crystal  case  functional  remark  quadrupole coupling C_Q of ¹⁷O [MHz]  field-gradient asymmetry η
non-crystalline InGaZnO4 formed by cooling at 3 kelvin per picosecond  O atom (bonded to 3 Ga at 1.83 to 2.29 Å), defect-free, quenched sample 1  DFT-r2SCAN  such values missed their lab check; a learned potential made the glass; the sign means little, as η is near 1  4.54  0.96